Relaxed structures from a DFT study of these cases:
- an O vacancy with added H near the interface of monoclinic HfO2(001) on amorphous SiO2
- an O vacancy near the interface of monoclinic HfO2(001) on amorphous SiO2

They can include metastable forms and reference structures, such as a clean host or a free molecule. Learned potentials proposed many of the starting structures, and made any amorphous part.

A periodic cell (HHf50O177Si39, charge -1), relaxed in r2SCAN:
267
Lattice="11.4649 0 0 0.1224 11.5557 0 0 0 26.6217" pbc="T T T"
O 0.531 4.069 0.043
O 10.494 1.823 0.094
O 2.875 8.629 0.087
O 7.931 8.832 0.106
O 3.447 11.306 0.076
O 1.158 6.721 0.183
O 6.147 4.151 0.281
O 2.772 2.281 0.496
O 9.65 5.285 0.526
O 0.583 9.302 0.502
O 7.449 0.237 0.618
Hf 5.671 11.397 0.699
O 5.443 6.998 0.761
Hf 3.531 6.767 0.965
Hf 9.99 9.01 0.974
Hf 0.777 2.221 1.22
Hf 7.753 4.482 1.226
Hf 9.119 0.78 1.4
Hf 4.729 3.182 1.382
Hf 2.406 10.088 1.549
Hf 0.134 5.572 1.581
O 3.606 4.877 1.734
Hf 6.818 7.974 1.676
O 1.191 0.303 1.762
O 8.309 2.68 1.788
O 5.85 9.714 1.876
O 10.63 7.345 1.985
O 5.475 1.432 2.349
O 7.748 6.153 2.446
O 10.13 10.679 2.385
O 0.916 3.76 2.535
O 3.294 8.346 2.562
O 10.814 1.736 2.731
O 8.614 8.66 2.706
O 6.292 4.009 2.801
O 1.694 6.266 2.795
O 3.864 10.96 2.761
O 3.552 2.844 3.226
O 10.337 5.109 3.224
O 8.148 0.555 3.278
O 1.251 9.728 3.264
O 5.897 7.576 3.495
Hf 7.143 2.289 3.686
Hf 2.619 4.606 3.698
Hf 9.494 6.963 3.704
Hf 4.838 9.343 3.749
Hf 0.337 11.552 3.655
Hf 3.974 1.043 4.034
Hf 1.778 7.921 4.131
Hf 8.669 10.292 4.095
Hf 10.862 3.343 4.158
Hf 6.317 5.673 4.169
O 1.939 0.778 4.394
O 6.656 10.034 4.433
O 8.857 3.031 4.488
O 4.32 5.385 4.454
O 11.232 7.545 4.544
O 5.871 1.308 5.024
O 10.555 10.542 5.034
O 1.318 3.623 5.092
O 8.225 5.918 5.096
O 3.655 8.237 5.156
O 11.155 1.458 5.329
O 8.952 8.38 5.341
O 4.374 10.715 5.337
O 6.6 3.774 5.361
O 2.063 6.068 5.4
O 3.597 2.022 5.903
O 1.366 8.956 5.911
O 8.285 11.278 5.923
O 10.502 4.366 5.951
O 5.956 6.562 6.042
Hf 1.594 1.725 6.293
Hf 8.478 4.041 6.347
Hf 10.85 8.607 6.333
Hf 6.279 10.944 6.295
Hf 3.925 6.34 6.38
Hf 9.911 0.401 6.718
Hf 5.325 2.74 6.723
Hf 0.775 5.051 6.796
Hf 7.704 7.333 6.773
Hf 3.108 9.632 6.756
O 2.141 11.427 7.026
O 8.985 2.222 7.114
O 4.359 4.516 7.121
O 6.7 9.103 7.063
O 11.321 6.849 7.221
O 6.208 1.018 7.649
O 10.892 10.254 7.634
O 1.649 3.335 7.705
O 8.602 5.64 7.742
O 4.012 7.927 7.772
O 0.107 1.272 7.944
O 4.778 10.498 7.923
O 7.012 3.58 7.953
O 2.444 5.902 8.028
O 9.343 8.19 7.982
O 8.847 0.075 8.52
O 4.289 2.423 8.542
O 2.016 9.28 8.507
O 11.152 4.699 8.614
O 6.69 7.037 8.647
Hf 7.915 1.858 8.894
Hf 5.67 8.79 8.942
Hf 1.095 11.097 8.878
Hf 3.333 4.216 8.998
Hf 10.213 6.517 9.061
Hf 4.703 0.581 9.28
Hf 0.164 2.89 9.375
Hf 7.092 5.209 9.425
Hf 9.388 9.792 9.356
Hf 2.5 7.516 9.49
O 2.705 0.249 9.658
O 7.384 9.569 9.676
O 5.11 4.894 9.822
O 9.64 2.433 9.852
O 0.528 7.072 9.909
O 6.593 0.818 10.245
O 11.265 10.136 10.196
O 2.028 3.173 10.302
O 8.95 5.404 10.429
O 4.464 7.732 10.412
O 0.462 0.99 10.546
O 7.34 3.266 10.507
O 5.128 10.226 10.505
O 2.837 5.607 10.626
O 9.688 7.95 10.629
O 4.316 1.602 11.062
O 2.099 8.818 11.101
O 11.246 3.872 11.247
O 8.965 10.909 11.15
Hf 2.313 1.216 11.529
Hf 9.21 3.63 11.575
Hf 4.883 5.957 11.623
Hf 7.041 10.445 11.579
Hf 11.529 8.21 11.696
Hf 6.127 2.189 11.778
Hf 10.754 11.514 11.822
Hf 3.832 9.454 11.904
Hf 1.568 4.614 12.032
O 7.42 8.67 12.274
O 3.01 11.143 12.348
O 5.018 3.863 12.448
Hf 8.205 6.912 12.434
O 1.441 6.85 12.563
O 11.014 9.814 12.703
O 9.633 1.639 12.776
O 2.543 2.893 12.842
O 7.206 0.642 12.868
H 6.278 6.357 12.914
O 7.588 3.048 13.038
O 3.941 7.769 13.048
O 0.688 0.665 13.145
O 9.298 4.88 13.137
O 10.422 7.021 13.09
O 5.452 10.515 13.077
O 3.263 5.363 13.316
Si 3.999 3.156 13.523
O 4.784 1.622 13.593
Si 8.245 1.685 13.624
O 0.439 4.764 13.641
Si 2.702 6.863 13.588
Si 10.553 5.573 13.919
Si 5.021 0.07 14.217
O 1.586 9.832 14.269
O 8.163 6.946 14.443
Si 0.822 11.298 14.46
O 10.767 11.051 15.031
O 3.907 3.51 15.057
O 2.236 7.38 15.069
O 3.908 11.065 15.062
O 8.206 1.658 15.254
O 6.12 0.247 15.385
O 10.412 5.421 15.541
Si 1.585 8.79 15.525
O 8.92 9.188 15.638
O 1.499 0.408 15.73
Si 8.262 7.697 15.832
O 11.495 8.67 15.952
Si 10.344 9.827 16.015
Si 6.896 1.378 16.217
Si 2.891 11.115 16.295
O 6.018 2.738 16.44
Si 4.621 3.577 16.482
O 6.788 7.822 16.466
O 2.44 9.585 16.672
O 4.802 5.151 16.79
O 9.097 6.962 17.045
Si 10.299 5.886 17.077
O 3.543 2.96 17.511
O 10.3 10.42 17.506
O 3.413 0.303 17.57
O 0.218 6.577 17.56
O 7.224 0.777 17.686
O 4.578 7.71 17.679
Si 6.086 8.323 17.807
Si 4.231 6.14 17.938
O 6.318 9.912 17.862
O 10.054 4.723 18.235
O 2.658 5.962 18.154
Si 3.089 1.68 18.366
O 1.514 1.703 18.706
Si 7.048 11.085 18.702
Si 1.246 6.39 18.78
Si 10.089 10.616 19.077
O 6.651 7.735 19.227
O 5.014 5.663 19.271
O 8.485 10.684 19.36
O 10.74 0.405 19.521
O 1.397 7.759 19.61
O 3.991 1.725 19.691
Si 10.739 4.42 19.704
O 0.672 5.239 19.761
Si 0.407 1.494 19.875
O 10.781 9.395 19.898
O 5.971 11.387 19.87
O 11.06 2.874 20.004
Si 6.159 6.454 20.079
O 7.409 5.484 20.343
Si 0.765 8.946 20.478
O 1.838 10.173 20.451
Si 4.844 0.791 20.684
O 9.815 4.881 20.956
O 1.219 1.043 21.23
O 5.866 1.725 21.504
O 5.474 6.833 21.509
O 3.708 0.004 21.573
Si 8.346 5.03 21.578
Si 2.221 11.267 21.601
O 5.226 4.198 21.978
O 0.586 8.494 22.03
O 7.759 3.608 22.16
Si 6.257 3.01 22.376
Si 5.033 5.696 22.575
O 8.304 6.196 22.726
O 1.73 10.62 23.028
O 3.539 5.827 23.108
Si 0.76 9.337 23.4
O 6.059 2.478 23.901
O 6 5.803 23.869
O 10.779 9.806 23.927
Si 7.382 6.594 24.019
O 10.118 0.687 24.318
O 1.693 4.682 24.349
O 7.087 8.155 24.268
O 11.239 2.966 24.406
O 8.277 10.388 24.483
O 3.53 1.417 24.576
Si 3.205 5.17 24.563
O 1.341 8.402 24.584
O 10.688 5.478 24.748
Si 9.804 10.748 24.79
Si 4.803 2.422 24.898
O 4.124 3.877 24.919
Si 0.322 4.345 25.059
Si 11.09 1.591 25.196
O 8.128 6.014 25.341
Si 7.262 9.409 25.299
O 1.123 1.037 25.644
O 3.442 6.213 25.712
O 5.934 10.202 25.711
Si 9.682 6.204 25.782
Si 2.755 1.074 25.965
O 10.131 7.718 25.986
Si 1.376 8.207 26.186
O 5.213 1.82 26.364
O 9.973 10.749 26.405

A periodic cell (HHf50O177Si39, charge +3), relaxed in r2SCAN:
267
Lattice="11.4649 0 0 0.1224 11.5557 0 0 0 26.6217" pbc="T T T"
O 0.542 4.082 0.048
O 10.504 1.822 0.097
O 2.879 8.643 0.103
O 7.942 8.824 0.121
O 3.468 11.321 0.089
O 1.166 6.747 0.181
O 6.146 4.137 0.275
O 2.793 2.283 0.526
O 9.651 5.276 0.54
O 0.577 9.314 0.482
O 7.445 0.258 0.632
Hf 5.647 11.388 0.714
O 5.416 6.968 0.794
Hf 3.493 6.778 1.028
Hf 9.991 8.997 0.983
Hf 0.788 2.224 1.211
Hf 7.762 4.48 1.225
Hf 9.153 0.773 1.4
Hf 4.708 3.177 1.397
Hf 0.127 5.565 1.581
Hf 2.404 10.099 1.552
Hf 6.821 7.959 1.672
O 1.191 0.303 1.775
O 8.29 2.663 1.776
O 3.608 4.876 1.762
O 5.861 9.702 1.891
O 10.648 7.347 2.008
O 5.478 1.428 2.367
O 10.135 10.671 2.403
O 0.918 3.762 2.544
O 7.752 6.144 2.456
O 3.294 8.35 2.578
O 10.809 1.735 2.729
O 8.609 8.649 2.726
O 6.296 4.009 2.806
O 1.711 6.272 2.793
O 3.876 10.957 2.762
O 3.556 2.839 3.245
O 10.341 5.106 3.231
O 8.152 0.547 3.287
O 1.25 9.723 3.272
O 5.898 7.564 3.502
Hf 7.136 2.275 3.68
Hf 2.623 4.602 3.704
Hf 9.499 6.957 3.713
Hf 0.335 11.546 3.655
Hf 4.845 9.334 3.752
Hf 3.972 1.032 4.036
Hf 10.871 3.337 4.147
Hf 1.774 7.922 4.139
Hf 8.669 10.288 4.099
Hf 6.322 5.666 4.171
O 1.938 0.773 4.411
O 8.858 3.034 4.479
O 4.323 5.38 4.483
O 6.658 10.02 4.461
O 11.233 7.539 4.573
O 5.867 1.296 5.039
O 1.315 3.62 5.106
O 8.225 5.913 5.115
O 10.553 10.534 5.053
O 3.654 8.233 5.169
O 11.148 1.456 5.333
O 4.371 10.711 5.348
O 6.6 3.76 5.372
O 2.062 6.064 5.422
O 8.953 8.369 5.383
O 3.592 2.029 5.916
O 1.367 8.958 5.933
O 8.284 11.273 5.945
O 10.505 4.367 5.959
O 5.966 6.564 6.07
Hf 1.589 1.729 6.286
Hf 8.492 4.034 6.318
Hf 10.854 8.611 6.344
Hf 6.282 10.943 6.3
Hf 3.934 6.345 6.382
Hf 9.911 0.404 6.706
Hf 5.317 2.728 6.704
Hf 3.114 9.647 6.747
Hf 0.773 5.055 6.791
Hf 7.708 7.332 6.787
O 2.131 11.433 7.041
O 8.96 2.215 7.121
O 6.704 9.092 7.101
O 4.379 4.522 7.158
O 11.315 6.847 7.253
O 6.211 1.033 7.664
O 1.654 3.354 7.726
O 10.882 10.262 7.66
O 8.579 5.62 7.773
O 4.007 7.942 7.785
O 0.097 1.292 7.948
O 4.783 10.505 7.938
O 7.012 3.6 7.967
O 2.452 5.905 8.065
O 9.35 8.176 8.051
O 8.853 0.082 8.547
O 2.014 9.296 8.528
O 4.292 2.425 8.553
O 11.128 4.706 8.638
O 6.681 7.014 8.726
Hf 7.909 1.844 8.899
Hf 5.675 8.786 8.948
Hf 1.086 11.117 8.876
Hf 3.332 4.187 8.98
Hf 10.235 6.514 9.072
Hf 4.703 0.58 9.286
Hf 7.089 5.134 9.343
Hf 0.152 2.89 9.373
Hf 2.5 7.555 9.442
Hf 9.4 9.822 9.361
O 2.701 0.255 9.663
O 7.399 9.564 9.694
O 9.614 2.466 9.871
O 5.117 4.921 9.909
O 0.535 7.106 9.925
O 11.283 10.119 10.23
O 6.594 0.816 10.268
O 2.009 3.169 10.315
O 4.437 7.701 10.43
O 0.445 0.999 10.543
O 7.311 3.298 10.53
O 8.826 5.474 10.493
O 5.137 10.207 10.517
O 2.824 5.575 10.674
O 9.718 7.935 10.752
O 4.313 1.61 11.073
O 2.133 8.82 11.138
O 8.977 10.908 11.167
O 11.22 3.885 11.265
Hf 2.312 1.198 11.527
Hf 9.188 3.611 11.609
Hf 7.055 10.452 11.59
Hf 4.585 5.899 11.677
H 6.647 6.086 11.665
Hf 0.149 8.275 11.711
Hf 6.121 2.182 11.805
Hf 10.751 11.553 11.844
Hf 3.896 9.434 11.934
Hf 1.528 4.55 12.053
O 7.416 8.626 12.213
Hf 8.529 7.01 12.349
O 3.055 11.119 12.336
O 4.989 3.858 12.502
O 1.452 6.882 12.589
O 10.989 9.84 12.728
O 9.636 1.672 12.789
O 7.218 0.661 12.874
O 2.534 2.868 12.852
O 7.607 3.07 13.046
O 4 7.659 13.029
O 0.73 0.643 13.117
O 9.331 4.971 13.096
O 5.482 10.483 13.096
O 10.495 7.083 13.181
O 3.236 5.372 13.297
O 4.781 1.572 13.603
Si 3.991 3.072 13.568
Si 2.686 6.872 13.644
Si 8.246 1.7 13.662
O 0.457 4.784 13.671
Si 10.573 5.588 13.973
Si 5.048 0.026 14.266
O 8.092 7.013 14.316
O 1.595 9.819 14.257
Si 0.861 11.306 14.467
O 10.801 11.078 15.024
O 3.869 3.498 15.069
O 2.26 7.404 15.102
O 3.94 10.987 15.082
O 8.208 1.677 15.277
O 6.159 0.24 15.395
O 8.931 9.2 15.501
O 10.384 5.403 15.557
Si 1.576 8.812 15.558
O 1.563 0.435 15.691
Si 8.225 7.742 15.755
O 11.481 8.683 15.928
Si 10.327 9.84 15.986
Si 6.894 1.391 16.254
Si 2.922 11.129 16.323
O 5.998 2.744 16.41
O 6.759 7.898 16.38
Si 4.607 3.592 16.5
O 2.41 9.619 16.696
O 4.785 5.173 16.753
O 9.055 6.987 16.946
Si 10.256 5.912 17.096
O 3.542 2.991 17.539
O 10.206 10.402 17.473
O 3.453 0.343 17.561
O 0.172 6.613 17.555
O 4.572 7.724 17.629
O 7.203 0.796 17.717
Si 6.076 8.339 17.771
Si 4.21 6.161 17.915
O 6.31 9.926 17.859
O 2.63 5.995 18.093
O 9.994 4.763 18.239
Si 3.091 1.704 18.389
O 1.512 1.692 18.69
Si 7.026 11.092 18.729
Si 1.225 6.396 18.762
Si 10.059 10.611 19.063
O 4.987 5.679 19.247
O 6.661 7.709 19.161
O 8.464 10.688 19.375
O 10.736 0.394 19.458
O 1.385 7.752 19.609
O 3.985 1.742 19.714
Si 10.717 4.422 19.691
O 0.662 5.222 19.715
Si 0.385 1.495 19.844
O 10.768 9.386 19.856
O 5.945 11.388 19.888
O 11.026 2.868 19.951
Si 6.153 6.454 20.047
O 7.4 5.487 20.332
O 1.815 10.172 20.446
Si 0.745 8.945 20.463
Si 4.821 0.793 20.709
O 9.816 4.886 20.956
O 1.176 1.044 21.211
O 5.475 6.838 21.485
O 3.672 0.014 21.583
O 5.839 1.713 21.551
Si 8.341 5.029 21.561
Si 2.187 11.276 21.587
O 5.213 4.204 21.989
O 0.544 8.505 22.02
O 7.754 3.609 22.145
Si 6.255 3.019 22.372
Si 5.035 5.713 22.558
O 8.303 6.184 22.731
O 1.691 10.64 23.025
O 3.548 5.854 23.129
Si 0.751 9.339 23.382
O 6.082 2.531 23.925
O 5.984 5.823 23.872
Si 7.381 6.582 24.01
O 10.78 9.771 23.986
O 10.141 0.676 24.327
O 7.101 8.148 24.281
O 11.247 2.97 24.408
O 1.693 4.697 24.353
O 8.276 10.398 24.501
O 3.564 1.442 24.601
Si 3.204 5.177 24.558
O 1.365 8.406 24.564
O 10.686 5.481 24.757
Si 9.807 10.748 24.791
Si 4.832 2.457 24.909
O 4.119 3.902 24.983
Si 0.321 4.348 25.053
Si 11.103 1.595 25.192
Si 7.278 9.397 25.298
O 8.113 6.008 25.357
O 1.141 1.065 25.674
O 5.96 10.203 25.746
O 3.382 6.212 25.756
Si 9.668 6.186 25.782
Si 2.772 1.091 25.971
O 10.127 7.698 26.017
Si 1.393 8.233 26.156
O 5.239 1.839 26.386
O 9.939 10.76 26.431

A periodic cell (HHf50O177Si39, charge +4, net moment 1 μB), relaxed in r2SCAN:
267
Lattice="11.4649 0 0 0.1224 11.5557 0 0 0 26.6217" pbc="T T T"
O 0.545 4.077 0.029
O 10.513 1.813 0.105
O 1.26 6.726 0.126
O 2.92 8.645 0.108
O 7.964 8.798 0.126
O 3.444 11.315 0.055
O 6.191 4.155 0.289
O 2.784 2.272 0.518
O 9.673 5.26 0.521
O 0.602 9.293 0.46
O 7.385 0.306 0.659
O 5.364 7.009 0.74
Hf 5.495 11.377 0.813
Hf 10.008 8.962 0.981
Hf 3.479 6.803 1.124
Hf 0.809 2.21 1.195
Hf 7.802 4.435 1.223
Hf 9.235 0.742 1.431
Hf 4.765 3.191 1.371
Hf 2.385 10.091 1.549
Hf 0.128 5.521 1.581
Hf 6.823 7.905 1.643
O 1.193 0.285 1.769
O 8.304 2.591 1.768
O 3.648 4.873 1.752
O 5.909 9.669 1.901
O 10.703 7.32 2
O 5.524 1.404 2.342
O 7.762 6.117 2.433
O 10.179 10.635 2.421
O 0.936 3.739 2.535
O 3.306 8.349 2.587
O 10.812 1.701 2.722
O 8.639 8.612 2.715
O 3.949 10.965 2.666
O 6.335 3.967 2.809
O 1.749 6.258 2.76
O 3.602 2.825 3.228
O 10.351 5.07 3.199
O 8.165 0.496 3.262
O 1.284 9.713 3.279
O 5.9 7.526 3.478
Hf 7.176 2.243 3.681
Hf 2.656 4.575 3.697
Hf 9.521 6.935 3.707
Hf 4.889 9.312 3.744
Hf 0.36 11.526 3.676
Hf 3.997 1.024 4.033
Hf 8.699 10.249 4.109
Hf 10.898 3.311 4.153
Hf 6.348 5.635 4.167
Hf 1.791 7.9 4.155
O 1.974 0.754 4.394
O 8.892 2.991 4.484
O 4.347 5.353 4.477
O 6.69 9.981 4.465
O 11.253 7.509 4.571
O 5.891 1.276 5.024
O 1.345 3.6 5.091
O 8.252 5.894 5.093
O 10.581 10.515 5.064
O 3.682 8.215 5.162
O 11.182 1.437 5.329
O 4.392 10.698 5.311
O 6.636 3.741 5.371
O 2.086 6.048 5.405
O 8.98 8.352 5.375
O 3.622 2.016 5.901
O 10.531 4.364 5.934
O 1.389 8.937 5.926
O 8.311 11.268 5.938
O 5.991 6.548 6.054
Hf 1.62 1.714 6.29
Hf 8.52 4.016 6.32
Hf 6.307 10.931 6.294
Hf 3.959 6.333 6.378
Hf 10.878 8.593 6.352
Hf 9.938 0.387 6.724
Hf 5.343 2.719 6.705
Hf 3.142 9.63 6.74
Hf 0.797 5.046 6.786
Hf 7.724 7.322 6.78
O 2.157 11.414 7.025
O 9.018 2.214 7.146
O 6.73 9.084 7.091
O 4.41 4.513 7.152
O 11.343 6.836 7.255
O 6.246 1.021 7.656
O 1.673 3.344 7.711
O 8.598 5.613 7.749
O 10.909 10.238 7.671
O 4.037 7.929 7.779
O 0.13 1.272 7.945
O 4.808 10.497 7.915
O 7.044 3.583 7.962
O 9.37 8.161 8.049
O 2.473 5.895 8.052
O 4.317 2.416 8.539
O 2.038 9.278 8.509
O 8.889 0.066 8.56
O 11.132 4.691 8.616
O 6.71 7.013 8.714
Hf 7.943 1.832 8.912
Hf 5.71 8.786 8.948
Hf 1.121 11.094 8.876
Hf 3.359 4.183 8.979
Hf 10.241 6.499 9.073
Hf 4.74 0.57 9.274
Hf 7.109 5.128 9.329
Hf 0.173 2.888 9.366
Hf 2.539 7.547 9.442
Hf 9.427 9.793 9.376
O 2.736 0.244 9.646
O 7.423 9.584 9.686
O 9.65 2.37 9.947
O 5.144 4.916 9.903
O 0.548 7.104 9.934
O 6.624 0.819 10.265
O 2.022 3.179 10.293
O 11.311 10.144 10.263
O 8.856 5.454 10.445
O 4.461 7.703 10.42
O 0.495 1.023 10.522
O 7.34 3.3 10.521
O 5.153 10.212 10.507
O 2.853 5.572 10.655
O 9.749 7.944 10.751
O 4.339 1.607 11.05
O 2.143 8.827 11.113
O 11.225 3.897 11.24
O 9.014 10.871 11.203
Hf 2.366 1.192 11.509
Hf 9.19 3.655 11.612
Hf 7.058 10.444 11.607
Hf 4.602 5.897 11.675
H 6.676 6.089 11.678
Hf 0.191 8.246 11.673
Hf 10.603 0.179 11.78
Hf 6.135 2.191 11.8
Hf 3.9 9.45 11.927
Hf 1.524 4.556 12.051
O 7.4 8.639 12.224
O 3.018 11.111 12.339
Hf 8.521 7.056 12.43
O 4.988 3.86 12.481
O 1.458 6.833 12.518
O 10.747 9.878 12.693
O 9.63 1.727 12.816
O 2.535 2.861 12.839
O 7.233 0.68 12.867
O 7.597 3.1 13.049
O 3.974 7.67 13.017
O 0.654 0.605 13.094
O 9.346 5.008 13.089
O 5.476 10.504 13.082
O 10.53 7.118 13.192
O 3.245 5.368 13.283
O 4.776 1.582 13.585
Si 3.99 3.085 13.56
Si 2.664 6.861 13.604
Si 8.227 1.732 13.681
O 0.45 4.768 13.665
Si 10.593 5.611 13.983
O 1.388 9.764 14.149
Si 5.02 0.035 14.254
O 8.112 7.032 14.359
Si 0.759 11.295 14.455
O 2.155 7.385 15.036
O 3.879 10.991 15.022
O 10.699 11.062 14.986
O 3.876 3.521 15.056
O 8.171 1.687 15.289
O 6.11 0.248 15.399
Si 1.457 8.778 15.496
O 10.399 5.447 15.566
O 8.832 9.235 15.592
O 1.493 0.393 15.655
Si 8.184 7.741 15.808
O 11.379 8.68 15.924
Si 10.247 9.861 16.019
Si 6.856 1.389 16.268
Si 2.87 11.102 16.274
O 5.964 2.739 16.432
O 6.708 7.843 16.416
Si 4.571 3.584 16.513
O 2.347 9.586 16.582
O 4.75 5.155 16.803
O 9.034 6.995 16.985
Si 10.248 5.936 17.113
O 3.382 0.297 17.528
O 3.477 2.945 17.497
O 10.236 10.482 17.481
O 0.154 6.653 17.583
O 7.175 0.783 17.721
O 4.519 7.722 17.652
Si 6.025 8.336 17.79
O 6.27 9.923 17.848
Si 4.17 6.157 17.949
O 2.591 5.981 18.113
O 9.993 4.774 18.245
Si 3.041 1.663 18.364
O 1.467 1.653 18.689
Si 7 11.074 18.729
Si 1.203 6.421 18.79
Si 10.042 10.631 19.077
O 6.602 7.74 19.197
O 4.938 5.699 19.294
O 8.441 10.66 19.359
O 10.682 0.415 19.534
O 1.397 7.778 19.631
O 3.964 1.704 19.668
Si 10.698 4.443 19.706
O 0.628 5.265 19.756
O 10.759 9.391 19.84
Si 0.355 1.506 19.868
O 5.936 11.373 19.904
O 11.024 2.895 19.967
Si 6.109 6.479 20.078
O 7.36 5.513 20.35
Si 0.732 8.973 20.463
O 1.795 10.206 20.456
Si 4.805 0.793 20.695
O 9.78 4.899 20.965
O 1.169 1.081 21.231
O 5.808 1.744 21.524
O 5.447 6.857 21.53
O 3.662 0.035 21.595
Si 8.31 5.053 21.568
Si 2.176 11.31 21.593
O 5.162 4.216 22.023
O 0.515 8.545 22.025
O 7.715 3.639 22.158
Si 6.223 3.033 22.367
Si 5.02 5.725 22.593
O 8.274 6.212 22.742
O 1.682 10.674 23.037
O 3.536 5.877 23.192
Si 0.762 9.364 23.385
O 6.057 2.533 23.921
O 5.969 5.818 23.909
Si 7.358 6.598 24.025
O 10.819 9.762 24.079
O 10.115 0.66 24.344
O 1.673 4.602 24.315
O 7.027 8.155 24.321
O 11.179 2.958 24.403
O 1.43 8.414 24.533
O 8.284 10.363 24.501
O 3.534 1.48 24.574
Si 3.156 5.112 24.55
O 10.695 5.486 24.736
Si 9.799 10.736 24.82
Si 4.825 2.452 24.92
Si 0.289 4.322 25.033
O 4.13 3.924 25.056
Si 11.086 1.584 25.187
Si 7.283 9.394 25.324
O 8.121 6.041 25.364
O 1.13 1.068 25.661
O 3.203 6.193 25.788
Si 9.679 6.187 25.769
O 6.024 10.27 25.836
Si 2.764 1.102 25.942
O 10.181 7.679 26.03
Si 1.449 8.255 26.118
O 5.207 1.818 26.391
O 9.874 10.778 26.477
